Computed values

PBEsol run on NbTa2Mo3 (Cmm2) finished: bulk modulus = 235 GPa
PBEsol run on Si4SnGe3 (P1, #1) finished: maximum zone-centre vibrational frequency of the computational cell = 482.7 cm^-1, energy relative to the composition-weighted average of SiGe and SiSn in their C2/c forms = 14.75 meV atom⁻¹
MACE-MPA-0+D3(BJ) (machine-learned potential) run on Ba2Ag2Bi2Se5S (Pm, #6) finished: V/N = 28.0 Å^3/atom
HSE06 run on MgCd2S2Se (I-4m2, #119), (001) in-plane biaxial strain of +2.4% finished: computed E_g (direct) = 2.416 eV